Simulation summary

HgZn2S3 (space group R3m) / r2SCAN+SOC / hole conductivity effective mass (directional harmonic mean): 0.418 m_e
monoclinic CdPb$_3$SSe$_3$ (space group Cm) / r2SCAN / hole conductivity effective mass (directional harmonic mean): 0.265 m_e
tetragonal TaRb$_2$FrTe$_4$ (space group I-42m) / r2SCAN+SOC / hole conductivity effective mass (directional harmonic mean): 0.933 m_e
RbGeVCl6 (space group P312) / PBEsol (remark: doubtful: the gap is so narrow that the bands may be inverted) / hole conductivity effective mass (directional harmonic mean): 2.890 m_e